Calculated properties

Within DFT-HSE06, the MgF2 (010) surface in Pbcn (8.3 Å film) is found to have an ionization energy of 10.2 eV. Within N12-SX, the MgZnSSe (10-10) surface in P63mc (6.9 Å film) is found to have an ionization energy of 6.5 eV. Within optB88-vdW, the anticotunnite Li2O (010) surface (4.6 Å film) is found to have an ionization energy of 3.9 eV. Within DFT-PBEsol, the BeZn3S2Se2 (11-20) surface in R3m (7.6 Å film) is found to have an ionization energy of 6.0 eV.